Computed values

r2SCAN run on KAu(IO3)4 [P1], 197Au Mössbauer spectrum finished: Mössbauer quadrupole splitting of gold = 1.45 mm/s, main component V_zz of the EFG tensor at Au = 13.6 ×10²¹ V/m², electric field gradient asymmetry η at the gold nucleus = 0.18
r²SCAN+rVV10 run on K4CaCe3S8 [R-3m] finished: main component V_zz of the EFG tensor at Ca = 0.98 ×10²¹ V/m², electric field gradient asymmetry η at the calcium nucleus = 0.00, Ca quadrupolar coupling magnitude = 0.968 MHz, Ca NQR frequency ν_NQR (highest line) = 0.207 MHz